DFT results

## MgF₂, (100)-oriented slab, around 9 Å in thickness
HSE06@PBE results
calculated smallest valence-to-conduction band gap at the same k-point: 8.712 eV

## SnZrS₄ (#10)
PBE+D3(BJ) results
mean interlayer spacing ⟨d⟩: 5.728 Å

## TaHf₃C₄ (#166)
SCAN results
electronic DOS in a window of about ±0.4 eV centered on the Fermi energy: 0.192 states/eV per atom

## Al₂CoRu (#123)
RPBE results
electronic DOS in a window of about ±0.2 eV centered on the Fermi energy: 0.553 states/eV per atom
mean Fermi speed: 3.924 10⁵ m/s

## 1T-SnSe₂, 2D form, layer count 2
PET-OMat-S+D3(BJ) (machine-learned potential) results
cleavage energy: 0.39 J/m²

## marcasite-type RuAs2 (Pnnm)
r2SCAN results
calculated smallest valence-to-conduction band gap at the same k-point: 0.966 eV

## GaTeCl, point defect Si_Ga in a sheet, substitution level 1/12
AM05 results
remark: doubtful: it includes the strain energy of another functional's geometry
substitution energy: 1.68 eV

## ScLa₇ (#187)
PET-OMat-S (machine-learned potential) results
isotropic shear modulus μ (Hill approximation): 8.28 GPa
modulus of elasticity (Hill average): 22.34 GPa
highest Gamma-point phonon wavenumber of the calculated cell: 113.3 1/cm
ν (Hill average): 0.350
longitudinal sound velocity v_l (polycrystalline): 2.462 km s⁻¹
polycrystalline shear wave velocity: 1.184 km s⁻¹

## GaInSc₂Zr₂ (#187)
r2SCAN results
remark: doubtful
electronic DOS in a window of about ±0.4 eV centered on the Fermi energy: 1.290 states/eV per atom

## ZnCdO₂ (#31), (100) face, thickness t = 8.5 Å
PBEsol results
valence band maximum below the vacuum level: 5.81 eV

## SnPb₂Br₂I₄ (#156), point defect v_I⁰ (site 2 of 4), simulation box of 36 atoms
PBE+D3(BJ) results
average nearest-neighbor outward relaxation at the defect site: -0.219 Å
maximum host-atom displacement: 0.296 Å

## Mo₅W (#12), (100) face, thickness t = 15.4 Å
SevenNet-0 (machine-learned potential) results
surface energy σ: 2.82 J/m²

## Zr3PtS4Te4 (Pm), neutral Pt-on-Zr antisite (site 1 of 3), 24-atom cell, from the pure elements
rev-vdW-DF2 results
remark: doubtful: it includes the strain energy of another functional's geometry
formation energy: 3.36 eV

## Si7C (R3), Al substituting for C, 1 in 4
r2SCAN results
electronic DOS in a window of about ±0.4 eV centered on the Fermi energy: 0.138 states/eV per atom

## CuCo (#187), (112̄0) face, thickness t = 4.9 Å
PBEsol results
electronic DOS in a window of about ±0.2 eV centered on the Fermi energy: 1.117 states/eV per atom
largest atomic spin magnetic moment: 1.864 μB

## PtVSi (P63/mmc)
PBEsol results
net magnetization: 0.14 μ_B/atom

## RhCo (P63/mmc)
PBE results
net magnetization: 1.26 μ_B/atom

## monoclinic GaAlO3 (C2/m), (110) surface, 11.6 Å film
PBE results
remark: doubtful: it includes the strain energy of another functional's geometry
surface energy σ: 2.07 J/m²

## HfSSe (#164), 2D form, layer count 2
PBE+D3(BJ) results
mean nearest-neighbour distance: 2.585 Å
thickness d from the bottommost to the topmost atom: 8.959 Å
mean interlayer spacing ⟨d⟩: 5.844 Å

## NbTaN₂ (#25)
PET-MAD-S 1.6 (machine-learned potential) results
bulk modulus: 275 GPa

## B2 NiMn (Pm-3m), (110) surface, 12.2 Å film
PBEsol results
mean nearest-neighbour distance: 2.449 Å
z_max − z_min of the slab's atomic positions: 10.29 Å
minimum nearest-neighbour distance: 2.374 Å

## Al₃BN₄ (#215)
PBE results
enthalpy of formation: -1.13 eV atom⁻¹

## L12 TiZn3 (Pm-3m), (111) surface, 4.5 Å film
revPBE results
surface energy σ: 1.40 J/m²

## CuNiSb₂ (#164), (112̄0) face, thickness t = 6.1 Å
PBEsol results
work function φ: 4.68 eV

## ZrNCl (R-3m), sheet, 1 layer
LDA results
electron affinity (EA): 4.92 eV

## Heusler SnCo₂Ti, point defect Zn_Sn, substitution level 1/8
r2SCAN results
electronic DOS in a window of about ±0.4 eV centered on the Fermi energy: 0.330 states/eV per atom
spin polarisation near the Fermi level: 58.06 %
M_tot per cell: 14 μB
largest atomic spin magnetic moment: 1.166 μB

## Sb2Se2Te, sheet
HSE03 results
calculated widest gap in the density of states around E_F: 1.116 eV
calculated E_gap (HOMO-LUMO): 1.116 eV

## InCuTe₂ (#12), (010) face, thickness t = 4.1 Å
PET-OMAD-S (machine-learned potential) results
surface energy σ: 0.29 J/m²

## TiIrSi2 (P21/m), (001) surface, 18.1 Å film
LDA results
electronic DOS in a window of about ±0.2 eV centered on the Fermi energy: 0.544 states/eV per atom

## perovskite MgKF₃ (#221)
r2SCAN results
calculated widest gap in the density of states around E_F: 8.338 eV
calculated E_gap (HOMO-LUMO): 8.338 eV

## TiO2 (Pnma), (010) surface, 9.2 Å film
RPBE+U results
electron affinity (EA): 3.44 eV
measured: TiO2 (rutile, P42/mnm): electron affinity = 4 eV

## AgIn (P-6m2), (11-20) surface, 6.5 Å film
r2SCAN results
electronic DOS in a window of about ±0.2 eV centered on the Fermi energy: 0.379 states/eV per atom